Computed values

Compound; System; Theory; Remark; ⁶⁷Zn NMR quadrupolar coupling parameter C_Q [MHz]
am-InGaZnO4; Zn atom (bonded to 4 O at 1.92 to 2.01 Å), undefected host, quenched structure no. 4; r2SCAN with semicore states; "such values missed their lab check; a learned potential made the glass; the sign means little, as η is near 1"; -18.8